| crystal | symmetry | theory | result |
|---|---|---|---|
| Nb11RuSi24 | C222 | r2SCAN meta-GGA | ρ 5.77 g cm⁻³; ΔE vs. competing phases 24 meV atom⁻¹; cohesion energy 5.77 eV/atom; DOS at EF 0.32 per eV per atom |
| orthorhombic B4O3N2 | Cmcm | r2SCAN meta-GGA | ρ 2.25 g cm⁻³; ΔE vs. competing phases 41 meV atom⁻¹; cohesion energy 6.72 eV/atom |
| monoclinic TiMnN2 | P2/c | r2SCAN meta-GGA | ρ 5.42 g cm⁻³; ΔE vs. competing phases 70 meV atom⁻¹; cohesion energy 5.57 eV/atom; DOS at EF 0.05 per eV per atom |
| tetragonal caesium tetrafluoroaluminate | P4/mbm | r²SCAN+rVV10 | ρ 4.45 g cm⁻³; ΔE vs. competing phases -12 meV atom⁻¹; cohesion energy 5.04 eV/atom |
| triclinic Be3Zn22S24 | P1 | r2SCAN meta-GGA | ρ 3.97 g cm⁻³ |
| orthorhombic Ni2Nb | Immm | revTPSS | ρ 9.20 g cm⁻³; DOS at EF 0.72 per eV per atom |
| Mo2NiPt3 | Pmmm | r2SCAN meta-GGA | ρ 16.04 g cm⁻³; ΔE vs. competing phases 23 meV atom⁻¹; cohesion energy 5.78 eV/atom; DOS at EF 0.62 per eV per atom |
| monoclinic Ir2SnTe2S | Pc | r²SCAN+rVV10 | ρ 10.67 g cm⁻³; ΔE vs. competing phases -4 meV atom⁻¹; cohesion energy 4.85 eV/atom |
| triclinic SnIn7Sc7SrF48 | P1 | r²SCAN0 | ρ 3.63 g cm⁻³; ΔE vs. competing phases 25 meV atom⁻¹ |
| RaCu2ThS4 | Cm | r2SCAN meta-GGA | ρ 5.78 g cm⁻³; ΔE vs. competing phases 33 meV atom⁻¹; cohesion energy 4.92 eV/atom |
| cubic CoFe7 | Im-3m | r2SCAN meta-GGA | ρ 8.09 g cm⁻³; ΔE vs. competing phases 8 meV atom⁻¹; cohesion energy 4.73 eV/atom; DOS at EF 0.74 per eV per atom |
| hexagonal CuLaGe | P63/mmc | r2SCAN meta-GGA | ρ 6.91 g cm⁻³; ΔE vs. competing phases -58 meV atom⁻¹; cohesion energy 4.65 eV/atom; DOS at EF 0.19 per eV per atom |